DFT results

Calculations on HfIrAuIn (No. 216) (in the HfIrCuIn lattice) with HSE12s+SOC yield a theoretical E_gap of 0.00 eV.
Calculations on Ta4W (R-3m) (-1.5% uniaxial strain along [11-20]) with r2SCAN+SOC yield a cell volume per atom of 17.5 Å^3/atom.